| Crystal | Space group | Case | Functional | Remark | Result |
|---|---|---|---|---|---|
| Ag<sub>4</sub>Cd<sub>2</sub>SnGeS<sub>8</sub> | Pm, no. 6 | - | DFT (PBEsol) | - | cell volume per atom 23.0 Å³ per atom |
| CaPt<sub>2</sub>Ga<sub>2</sub> | P4/nmm, no. 129 | neutral antisite Ga on the Ca sublattice, supercell size: 30 atoms | DFT (r2SCAN) | - | mean radial shift ⟨Δr⟩ of the defect's first neighbours (negative if inward) -0.007 angstrom; largest displacement of a host atom 0.268 angstrom |
| Ca<sub>2</sub>LaBiO<sub>6</sub>(11-20) surface | R-3, no. 148 | 12.0 Å thick | HISS+SOC | - | computed band-gap energy 3.95 eV |
| Na<sub>2</sub>PdH<sub>6</sub>(1 1 1) surface | Fm-3m, no. 225 | 8.3 Å thick | PET-OMat-S (machine-learned potential) | - | surface energy σ 0.15 J/m2 |
| Mg5Rh6Sn | Cmmm | (010) surface, 19.7 Å film | DFT (r2SCAN) | - | computed band-gap energy 0.00 eV |
| Pt<sub>2</sub>CuIn<sub>4</sub>(11-20) surface | R-3m, no. 166 | 6.4 Å thick | hybrid DFT (HSE06) | - | computed band-gap energy 0.00 eV |
| CaCo<sub>2</sub>Si<sub>2</sub>N | I4/mmm, no. 139 | - | DFT (PBEsol) | - | computed band-gap energy 0.00 eV |
| Sb<sub>2</sub>AsSe<sub>2</sub> | C2/m, no. 12 | P dopant on a Sb site (3-fold site), 1 out of 12 | rVV10 | - | N(E) within ~0.4 eV of E<sub>F</sub> 0.100 states/eV per atom |
| Sb<sub>4</sub>STe<sub>5</sub> | - | P dopant on a Te site (site 3 of 3) in a sheet, 1 out of 10 | hybrid DFT (HSE06) | doubtful | substitution energy E<sub>sub</sub> 1.09 eV |
| CaCrF<sub>5</sub> | C2/c, no. 15 | - | DFT (r2SCAN) | - | maximum local spin moment 2.840 μB |
| SrMgBiI | R-3m, no. 166 | nanosheet, 1-layer-thick film | DFT-LDA | - | conduction band minimum below the vacuum level 3.86 eV |
| Ag<sub>2</sub>NiGaF<sub>8</sub>(0 1 0) surface | Cmmm, no. 65 | 7.4 Å thick | DFT (r2SCAN) | - | computed band-gap energy 0.00 eV |